Simulation summary

When trigonal Al3P2As (No. 156) is calculated with PET-OMAD-S (machine-learned potential) (remark: without LO-TO splitting), the highest Γ-point phonon frequency is 429 cm⁻¹.

We ran DFT (LDA) on hexagonal TaAsBr (No. 187) and found that its electronic density of states near the Fermi level (within about 0.2 eV) is 0.521 states/eV per atom.

When tetragonal PtZnO2 (No. 129) is calculated with HSE06@PBE, the calculated bandgap is 2.15 eV.

We ran hybrid DFT (HSE06) on a sheet of CuGaBr4 (+2% biaxial strain in its plane) and found that its calculated direct band gap is 1.901 eV.

When tetragonal Pt6AgIn (No. 123) ((110) biaxial strain, ε = +1%) is calculated with MACE-MPA-0 (machine-learned potential), the volume is 16.4 A^3/atom.

We ran rigid-ion Morse (force field) on TiSiO4 (Cmmm) (-2% biaxial strain in the (001) plane) (remark: without LO-TO splitting) and found that its highest Γ-point phonon frequency is 992 cm⁻¹.

We ran MACE-MPA-0 (machine-learned potential) on FeMo (Pm-3m) and found that its volume is 13.4 A^3/atom.

When rhombohedral CdPbSSe (No. 160) (using the MgPbSSe cell parameters) is calculated with AM05, the calculated direct band gap is 1.044 eV.

When 4H-SiC (P63mc) is calculated with DFT (LDA), the E_form is -0.26 eV atom⁻¹. In the lab, SiC (P63mc) shows a formation enthalpy of -66.6 kJ/mol, or -0.345 eV/atom (4H).

When L12 ScIn3 is calculated with optB86b-vdW (remark: doubtful), the Fermi-surface average of vF is 5.710 10⁵ m/s.

We ran DFT (PBE) on monoclinic InGaSTe (No. 6) and found that its bulk modulus K is 24 GPa.

When BeY2P2S (P-6m2) is calculated with SevenNet-0 (machine-learned potential), the single-crystal elastic constant C11 is 68.15 GPa, the single-crystal elastic constant C12 is 35.68 GPa, the single-crystal elastic constant C13 is 49.57 GPa, the single-crystal elastic constant C33 is 159.1 GPa and the single-crystal elastic constant C44 is -31.47 GPa.

When trigonal HfSnS2Se2 (No. 156) (-0.75% uniaxial deformation along [11-20]) is calculated with GW (G0W0@PBE), the calculated direct band gap is 2.058 eV.

When tetragonal CuAlSiSe4 (No. 82) (+3% equibiaxial strain in (001), other strain components zero) is calculated with B3LYP, the calculated direct band gap is 2.886 eV.

We ran DFT (PBEsol) on hexagonal LiZnSb (No. 186) and found that its volume is 19.8 A^3/atom.

When an ultrathin sheet of Hf2Zr2Se4Te3S (+1% uniaxial strain along the shortest lattice vector) is calculated with hybrid DFT (HSE06) (remark: doubtful: the step to a band edge, which was taken from another method's bands, may not hold here), the EA is 5.00 eV.